When HfV₃C₄ (Pmm2) is calculated with HSE06, the near-Fermi-level density of states (DOS, window half-width ≈ 0.2 eV) is 0.341 states/eV per atom.